compound	space group	system	method	remark	result
(111)-oriented polar orthorhombic ZrO2 (space group Pca2_1) between short-circuited (0001)-oriented ruthenium electrodes	-	6 cation planes thick, hcp Ru strained to fit the film, abrupt single-domain model, polarization counted from cubic fluorite, with 1 O added for each outermost cation at its top interface, polarized toward the top interface	RPBE on r²SCAN+rVV10 geometries	not checked against measurements; includes any change in the interface's reconstruction	oxidation energy of the stoichiometric interface (relative to O2 at 0 K, uncorrected) -2.10 eV per O added
amorphous In-Ga oxide (In:Ga = 1:1)	-	O atom (bonded to 1 In and 2 Ga; 2.53 Å from the defect) at an O vacancy holding one H (charge -1; as H on metal; the missing O was bonded to 3 In and 1 Ga; nearest metals In at 1.6 Å, Ga at 1.7 Å, In at 2.4 Å, In at 2.4 Å and Ga at 3.6 Å)	r²SCAN	such values missed their lab check; a learned potential made the glass; metals trap two of the electrons, and in HSE06 such forms are almost never as stable as charge +1	¹⁷O C_Q 4.65 MHz; electric field gradient asymmetry parameter 0.66
Nb2N (niobium nitride)	P-31m	dissolved Sn, rich limits set by the pure elements or spontaneous vacancies, ignoring other compounds	PBEsol on r²SCAN geometries	the same calculation in r2SCAN missed its lab check; this route is in doubt	Nb-rich equilibrium activation enthalpy of diffusion via V_Nb, with its most stable site as the zero of energy 6.11 eV; N-rich equilibrium activation enthalpy of diffusion via V_Nb, with its most stable site as the zero of energy 4.50 eV
Zn–Se bond cleavage in Zn(OH)(H2O)2-SeH (a cluster model of ZnSe) by OH⁻ in aqueous solution	-	3 further explicit waters, etchant at 1 mol/L, hydrolysis	ωB97M-V/C-PCM//B3LYP-D4	this method missed its lab check; the change with temperature is unreliable; the metal has fewer neighbors than in many solids, so may react far more easily than its film; the metal may hold too few waters; ωB97M-V's barriers on metals are below measured ones	decadic logarithm of the Eyring–Polanyi rate per bond in s⁻¹ at 80 °C with etchant at 1 mol dm⁻³ 6.8
rutile TiO2	-	platinum-for-titanium substitution, charge +2, spin 1, about C1 symmetry, nucleus: O with 1 Pt at 1.96 Å and 2 Ti at 1.97 to 1.99 Å, 2.52 Å from the atom with the most spin, mean of 2 alike	HSE06	-	¹⁷O A-tensor eigenvalue of smallest magnitude 2.97 MHz; ¹⁷O principal hyperfine coupling constant (middle by magnitude) 5.57 MHz; ¹⁷O HFC principal value A_ii (greatest in magnitude) -13.1 MHz; core contribution to the ¹⁷O Fermi contact term 3.87 MHz
Al2Sc	Fd-3m	free-standing 1.16 nm thick (110) film, 9 atomic layers, both faces Al-terminated	r²SCAN	-	g(E_F), electronic density of states per atom at the Fermi level 0.572 states/(eV atom)
4H-SiC	-	pair made of a magnesium-for-silicon substitution and a phosphorus-for-carbon substitution, on the quasi-cubic site of C and the quasi-cubic site of Si, net spin 1 μB at charge 0 and 0 μB at charge -1	r²SCAN	from an extrapolated curve; such barriers missed their lab check, and real ones can be far lower	classical barrier for hole capture at charge state -1 (configuration-coordinate diagram) 0.27 eV
low quartz (SiO2)	-	silver-for-silicon substitution, net spin 1 μB at charge -2 and 0 μB at charge -3, in a metastable form at charge -2	r²SCAN	an unsure charge correction; one vibration describes it poorly; such values missed their lab check	HR factor, q = -2, starting at the q = -3 geometry 81; effective mode energy in charge state -2, one-dimensional -2/-3 configuration coordinate 14 meV; HR factor, q = -3, starting at the q = -2 geometry 41; effective mode energy in charge state -3, one-dimensional -2/-3 configuration coordinate 23 meV; PL band width W(0 K) for hole capture by the -3 state 0.50 eV
Si3H8 on Si-terminated CoSi2(111) with 0.7 iPr-DAD nm⁻² preadsorbed	-	1.49 nm² cell, iPr-dad: 1,4-diisopropyl-1,4-diazabutadiene	r²SCAN+rVV10//rev-vdW-DF2	the same calculation in rev-vdW-DF2 missed its lab check on clean surfaces; the clean surface's cell may differ in width	adsorption energy difference from the bare surface (positive if weaker) -0.15 eV
the gas-phase insertion WF6 + SiHCl → W(SiHClF)F5	-	-	transition-state theory with Eckart tunneling on ωB97M-V//ωB97X-D3(BJ)	this method missed its lab check on rates; may be far slower at low pressure	log10 of the high-pressure-limit rate constant (cm³ molecule⁻¹ s⁻¹) at 100 °C -17.7; log10 of the high-pressure-limit rate constant (cm³ molecule⁻¹ s⁻¹) at 200 °C -16.8; log10 of the high-pressure-limit rate constant (cm³ molecule⁻¹ s⁻¹) at 300 °C -16.2; log10 of the high-pressure-limit rate constant (cm³ molecule⁻¹ s⁻¹) at 400 °C -15.8
amorphous gallium-zinc oxide (1:2 Ga:Zn)	-	Zn atom (bonded to 5 O; 4.00 Å from the defect) at interstitial H (charge -1; as H on metal; nearest metals Zn at 1.6 Å, Zn at 1.6 Å, Ga at 3.0 Å, Zn at 3.5 Å and Zn at 3.6 Å)	HSE06 on r²SCAN geometries	such values missed their lab check; a learned potential made the glass; usually not the lowest form at this charge; includes a lasting rearrangement of the glass	⁶⁷Zn C_Q 18.5 MHz
monoclinic HfO2	P21/c	pair made of a lutetium-for-hafnium substitution and a titanium-for-hafnium substitution, charge +1, spin 1, about C1 symmetry, nucleus: Lu with 7 O at 2.14 to 2.30 Å, part of the defect, 3.88 Å from the atom with the most spin	HSE06	-	spin-up minus spin-down electron count in the atom's Voronoi cell -0.004 electrons; integrated s spin density inside the atomic PAW sphere -0.001 electrons; p-projected spin magnetization within the atom's PAW sphere -0.002 electrons; d contribution to the site's PAW-sphere spin magnetisation -0.008 electrons; f-projected spin magnetization within the atom's PAW sphere 0.004 electrons
GaP (F-43m) with Si on 1.56% of the P sites (3.9×10²⁰ cm⁻³)	-	periodic array of neutral dopants, at the undoped r2SCAN lattice, no spin-orbit coupling	TASK on r²SCAN geometries	the same calculation in HSE06 missed its lab check	rigid-band optical mass of the undoped host at the same hole density 0.423 m0; ħω_p (unscreened, undoped host in the RBA, equal hole density) 1.12 eV
amorphous gallium-zinc oxide (1:1 Ga:Zn)	-	Ga atom (bonded to 4 O; 3.82 Å from the defect) at an O vacancy holding one H (charge +1; as H on metal; the missing O was bonded to 3 Ga; nearest metals Ga at 1.9 Å, Ga at 2.4 Å, Ga at 2.8 Å, Zn at 2.9 Å and Zn at 3.4 Å)	r²SCAN	such values missed their lab check; a learned potential made the glass	⁷¹Ga quadrupole coupling C_Q (eQV_zz/h) 23.8 MHz; electric field gradient asymmetry parameter 0.57
zircon-type HfSiO4	-	pair made of an aluminum-for-silicon substitution and a lanthanum-for-hafnium substitution, charge -1, spin 1/2, about C1 symmetry, nucleus: Si with 4 O at 1.62 to 1.64 Å, 2.95 Å from the atom with the most spin	HSE06	the isotropic part lacks core polarization	isotropic part of the ²⁹Si hyperfine tensor 6.25 MHz; ²⁹Si anisotropic HFCC A_aniso (A∥ = A_iso + 2A_aniso) -0.48 MHz
free-standing (100) slab of polar orthorhombic (Pca21) HfO2 with 6 cation layers	-	polar axis c, 1×2 cell, bare, doped with 2 Lu for Hf and 1 O vacancy per 51 Å² cell, dopants in the second cation layer	r²SCAN+rVV10	not checked against measurements; the k-mesh can miss a band edge; 4f levels left out	ionization energy of the surface near the dopants 7.26 eV; ionization potential on the side away from the dopants 7.67 eV; E_vac − E_CBM at the surface near the dopants 3.28 eV; electron affinity E_ea of the film face away from the dopants 3.69 eV; calculated E_g (counting any surface states) 3.98 eV
transition state for protolytic elimination of HF from PtF6 + HN(CH3)2 to form Pt(N(CH3)2)F5 in the gas phase	-	triplet path	ωB97X-D3(BJ)	-	forming H–F bond length 0.97 Å; Mayer bond order of the forming H-F bond 0.84
Si monovacancy near the interface between Si3N4 and Si(001)	-	2.5 Å into the Si from interface 1, at a site bonded to 4 Si	HISS	one site in one model; shallow levels aren't counted; includes a wider rearrangement of the stack; the carrier is trapped on other atoms nearby; its rebonding leaves an atom further out short of a bond	stable charge state q for E_F = E_V (Si) 1 e; stable charge state at the Si CBM -2 e
layered hexagonal phase of AlN with zirconium on 6.25% of the cation sites and a compensating cation-vacancy concentration of 2.08% of those sites, constrained to stay flat	-	clamped to the wurtzite phase's (0001) plane at +3% biaxial strain, one quasi-random Al44Zr3N48 cell	HSE06 on r²SCAN+rVV10 geometries	this method missed its lab check	calculated E_g (counting any defect levels) 3.77 eV
a-In–Ga–Zn–O with cation ratio In:Ga:Zn = 2:3:1	-	In atom (neighbours O at 2.08, 2.12, 2.15 and 2.30 Å; H at 1.82 Å; nearest metal Ga at 3.18 Å; 1.82 Å from the defect) at an O vacancy holding two H (charge 0; as two H on metals; the missing O was bonded to 2 In and 2 Ga; nearest metals Ga at 2.2 Å, In at 2.3 Å, In at 2.4 Å, Ga at 2.5 Å and In at 3.4 Å)	HSE06 ΔSCF on r²SCAN geometries	not checked against measurements; a learned potential made the glass	core-electron binding energy shift ΔCEBE of In 3d from the In mean in the defect-free film -0.15 eV
gaseous ReO3(OMe)	-	name: methoxotrioxorhenium	binary-encounter-Bethe (BEB) theory on G0W0 levels//ωB97X-D3(BJ)	not checked against measurements	⟨σ_ion v⟩ for Maxwellian electrons at kT_e = 2 eV 1.2e-16 m³/s; ⟨σ_ion v⟩ for Maxwellian electrons at kT_e = 3 eV 1.4e-15 m³/s; ⟨σ_ion v⟩ for Maxwellian electrons at kT_e = 5 eV 1.2e-14 m³/s; ⟨σ_ion v⟩ for Maxwellian electrons at kT_e = 10 eV 7.3e-14 m³/s
the reaction CH2NH2* → CHNH2* + H* on Al-terminated D023-ZrAl3(110)	-	-	optB88-vdW//rev-vdW-DF2	the same calculation in rev-vdW-DF2 missed its lab check	E_TS − E_IS, with the adsorbed reactant as initial state 1.45 eV
ZnO (zinc oxide)	-	pair made of an aluminum-for-zinc substitution and a copper-for-zinc substitution, charge +1, Cs symmetry, local vibrational mode: the 2nd highest of 7	PBEsol at r²SCAN's lattice	its lab check passed, but had no case like this	ω_harm 665 cm⁻¹
the reaction Ir(hfac)(CO)2(g) + 1/4 B2H6(g) → Ir(s) + 1/2 BH2OC(CF3)(CHC(CF3)(O))(g) + 1/2 Hhfac(g) + 2 CO(g)	-	Hhfac: hexafluoroacetylacetone (enol), hfac: hexafluoroacetylacetonate	ωB97M(2) with measured sublimation enthalpies	the same calculation in ωB97M-V missed its lab check	enthalpy of reaction at 298 K 0.92 eV